First-principles data

HSE06 run on β′-MoO3 finished: κ_L along the highest-κ_L direction (BTE, HSE06, 300 K) = 7.51 W/m·K, increase in lattice thermal conductivity on isotopic purification at room temperature (HSE06) = 1.19 %